First-principles data

CaFeO2Cl [C2/m], neutral Ca-on-Fe antisite, 30-atom cell, from the pure elements by r2SCAN+rVV10 (remark: not the ground state; doubtful: it includes the strain energy of another functional's geometry) => E_form -2.4 eV